{"formula": "FeKSiO4", "sg": "P6_3, hexagonal", "xc": "r2SCAN+U", "ρ [g/cm3]": 2.89, "signed distance to the hull of all other phases (positive above) [meV atom⁻¹]": -14}
{"formula": "VNiNa2F7", "sg": "Imma, orthorhombic", "xc": "r²SCAN", "ρ [g/cm3]": 3.50, "signed distance to the hull of all other phases (positive above) [meV atom⁻¹]": 7, "cohesive energy (E_coh) [eV per atom]": 4.53}
{"formula": "Ti3Hf3Sb2As", "sg": "P-62m, hexagonal", "xc": "r²SCAN", "ρ [g/cm3]": 9.61, "cohesive energy (E_coh) [eV per atom]": 5.28, "density of states at the Fermi level [per eV per atom]": 0.804}
{"formula": "TcSnBa2O6", "sg": "P4/mmm, tetragonal", "xc": "r²SCAN", "ρ [g/cm3]": 7.15, "signed distance to the hull of all other phases (positive above) [meV atom⁻¹]": 16, "cohesive energy (E_coh) [eV per atom]": 5.49}
{"formula": "ilmenite-type TiZnO3", "sg": "R-3, rhombohedral", "xc": "r2SCAN+rVV10", "ρ [g/cm3]": 5.24, "signed distance to the hull of all other phases (positive above) [meV atom⁻¹]": -4, "cohesive energy (E_coh) [eV per atom]": 5.74, "experiment": "density = 5.12 g/cm³ (298 K)"}
{"formula": "Cu3GdPb2Sr2O8", "sg": "P4/mmm, tetragonal", "xc": "r²SCAN", "ρ [g/cm3]": 7.69, "cohesive energy (E_coh) [eV per atom]": 4.88}
{"formula": "VHoB4", "sg": "P6/mmm, hexagonal", "xc": "GGA-PBE", "ρ [g/cm3]": 7.46, "signed distance to the hull of all other phases (positive above) [meV atom⁻¹]": 30, "density of states at the Fermi level [per eV per atom]": 0.22}
{"formula": "PNH3Cl3", "sg": "Pmn2_1, orthorhombic", "xc": "r2SCAN+D4", "ρ [g/cm3]": 1.77, "signed distance to the hull of all other phases (positive above) [meV atom⁻¹]": 128}
{"formula": "Bi4AuTe5S3", "sg": "R3m", "xc": "r²SCAN", "ρ [g/cm3]": 7.33, "signed distance to the hull of all other phases (positive above) [meV atom⁻¹]": 67, "cohesive energy (E_coh) [eV per atom]": 2.75, "density of states at the Fermi level [per eV per atom]": 0.23}
{"formula": "MnK3H5", "sg": "I4/mcm, tetragonal", "xc": "r2SCAN+rVV10", "ρ [g/cm3]": 1.83, "signed distance to the hull of all other phases (positive above) [meV atom⁻¹]": -8, "cohesive energy (E_coh) [eV per atom]": 2.24}
{"formula": "Fe4Rb13O17", "sg": "P-1, triclinic", "xc": "r2SCAN+U", "ρ [g/cm3]": 3.90, "signed distance to the hull of all other phases (positive above) [meV atom⁻¹]": 24}
{"formula": "Hg2AuTe2F", "sg": "P21", "xc": "r2SCAN+D4", "ρ [g/cm3]": 9.28, "signed distance to the hull of all other phases (positive above) [meV atom⁻¹]": 33}